DFT results

Task: estimate the LAK on r2SCAN geometries result for an In atom (with a share of the trapped electrons; neighbours O at 2.19, 2.21, 2.22 and 2.33 Å; nearest metal In at 3.25 Å; 2.2 Å from the defect) at an O vacancy (charge 0; the missing O was bonded to 2 In and 1 Ga; nearest metals In at 2.2 Å, In at 2.3 Å, Ga at 2.9 Å, In at 3.0 Å and Zn at 3.4 Å) in amorphous InGaZnO_x (In/Ga/Zn molar ratio 2/3/1) (remark: such values missed their lab check, which had only other elements; a learned potential made the glass; it may ionize in a larger cell).
Answer: nuclear quadrupole interaction constant C_Q(¹¹⁵In) 102 MHz and EFG asymmetry parameter η 0.57